First-principles data

compound, symmetry, system, functional, calculated band gap [eV]
Rb2MgZnH6, Fm-3m, -, GW (G0W0@PBE), 1.8
In2Sb4Se6Te3, -, sheet, PBE+D3(BJ), 0.3
Al₃P₂As, P3m1, "(112̄0)-oriented surface, 9.8 Å film", DFT (LDA), 0.8
InLiAsCl, R3m, "(112̄0)-oriented surface, 6.3 Å film", HSE06@PBE, 1.8
SnMg₂Li, Cm, -, DFT-PBE, 0.0
ZrNiAl, P-62m, -, PW91, 0.0
alpha-potassium tetrahydroborate, F4̄3m, -, DFT (LDA), 5.5
Bi3SbTe6, Cm, -, DFT-HSE06, 0.4